Simulation summary

r2SCAN+U gives Ba2NdWO6 in C2/m a mean electron effective mass of 0.82 m_e.

DFT-r2SCAN predicts that NaAc$_{2}$OsO$_{6}$ in P2$_{1}$/c, No. 14 has a mean electron effective mass of 3.90 m_e.

r2SCAN+rVV10 gives Ag2ZnI4 in I-42m a mean electron effective mass of 0.27 m_e.

DFT-r2SCAN gives Li$_{3}$SmHo$_{2}$S$_{6}$ in C2/m, No. 12 a mean electron effective mass of 0.47 m_e.

r2SCAN+rVV10 predicts that NaPb$_{2}$GaBr$_{6}$ in R3, No. 146 has a mean electron effective mass of 1.10 m_e.

r2SCAN+U gives CrPaSi$_{2}$O$_{8}$ in I-4m2, No. 119 a mean electron effective mass of 8.00 m_e.

DFT-r2SCAN predicts that BaAlGeH in P3m1, No. 156 has a mean electron effective mass of 0.37 m_e.

DFT-r2SCAN predicts that RuOF$_{3}$ in P2$_{1}$2$_{1}$2$_{1}$, No. 19 has a mean electron effective mass of 9.10 m_e.

r2SCAN+U gives LiCr$_{2}$VO$_{6}$ in R3, No. 146 a mean electron effective mass of 11.00 m_e.

r2SCAN+rVV10 predicts that K$_{2}$MgPu$_{2}$Se$_{6}$ in C2/m, No. 12 has a mean electron effective mass of 15.00 m_e.

r2SCAN+rVV10 predicts that Cs$_{2}$NbBr$_{4}$F$_{2}$ in C2/m, No. 12 has a mean electron effective mass of 26.00 m_e.

r2SCAN+rVV10 predicts that K$_{2}$ZrI$_{4}$Cl$_{2}$ in C2/m, No. 12 has a mean electron effective mass of 1.40 m_e.

r2SCAN+rVV10 gives C$_{5}$H$_{5}$O$_{4}$Cl in P-1, No. 2 a mean electron effective mass of 15.00 m_e.

r2SCAN+U+rVV10 predicts that CrIrBr6 in C2 has a mean electron effective mass of 3.30 m_e.

r2SCAN+U+rVV10 gives BaCrSn2Cl8 in P-1 a mean electron effective mass of 3.90 m_e.

DFT-r2SCAN gives Ho2O2Se in P-3m1 a mean electron effective mass of 0.63 m_e.